Computed values

crystal; case; theory; remark; free-surface segregation energy (interstitial, bulk WSi2 reference, solute on the TaN fracture face, negative = binding) [eV]
interstitial nitrogen at the coincidence interface joining the (110) face of tetragonal WSi2 to the tantalum-terminated (0001) face of TaN in the WC structure; one solute atom per 0.71 nm², matched at 4:9 surface cells, rotated by 0.2°, TaN strained by 3.1% and 2.3%; r²SCAN; "not checked against measurements; an idealized interface, with no sites tried inside the TaN; the host has moments that may be an artifact; the conductor would break within itself first"; -6.35